Computed values

compound  symmetry  functional  electron band mass [m_e]
NaAg$_2$Cl$_3$  Immm  DFT (PBEsol)  0.33